Computed values

Q: What does DFT (r2SCAN) give for Sr3Pd2Al4 (space group C2/m)?
A: The imaginary part of the interband dielectric function at 0.5 eV is 45, the imaginary part of the interband dielectric function at 0.75 eV is 39, the imaginary part of the interband dielectric function at 1 eV is 40, the imaginary part of the interband dielectric function at 1.25 eV is 29, the imaginary part of the interband dielectric function at 1.5 eV is 22 and the imaginary part of the interband dielectric function at 2 eV is 12.

Q: What does r2SCAN+rVV10 give for tetragonal tantalum niobium selenide (TaNbSe) (space group No. 129)?
A: The imaginary part of the interband dielectric function at 3 eV is 12 and the imaginary part of the interband dielectric function at 5 eV is 11.

Q: What does DFT (r2SCAN) give for orthorhombic Zr4IrZn3 intermetallic (space group No. 47)?
A: The imaginary part of the interband dielectric function at 0.5 eV is 33, the imaginary part of the interband dielectric function at 0.75 eV is 44, the imaginary part of the interband dielectric function at 1 eV is 42, the imaginary part of the interband dielectric function at 1.25 eV is 34, the imaginary part of the interband dielectric function at 1.5 eV is 30 and the imaginary part of the interband dielectric function at 2 eV is 25.

Task: estimate the DFT (r2SCAN) result for tetragonal Y4Rh3In intermetallic (space group No. 123).
Answer: imaginary part of the interband dielectric function at 0.5 eV 41, imaginary part of the interband dielectric function at 0.75 eV 30, imaginary part of the interband dielectric function at 1 eV 25, imaginary part of the interband dielectric function at 1.25 eV 16, imaginary part of the interband dielectric function at 1.5 eV 10 and imaginary part of the interband dielectric function at 2 eV 7.9